Simulation summary

According to r2SCAN, rhombohedral LiCa3OsO6 (space group R-3c) has a pressure derivative of the band gap of -13.6 meV/GPa, a theoretical volumetric deformation potential of the energy gap of 1.52 eV, a theoretical hydrostatic deformation potential of the lowest direct gap (dE/d ln V) of 1.52 eV, a volume dependence of the magnetic moment, ∂ln m/∂ln V of 0.16 and a B of 112 GPa.
According to r2SCAN+U+rVV10, cubic Cs2MoCl6 (space group Fm-3m) has a pressure derivative of the band gap of -71.3 meV/GPa, a theoretical volumetric deformation potential of the energy gap of 1.14 eV, a theoretical hydrostatic deformation potential of the lowest direct gap (dE/d ln V) of 0.58 eV, a volume dependence of the magnetic moment, ∂ln m/∂ln V of 0.02 and a B of 16.0 GPa.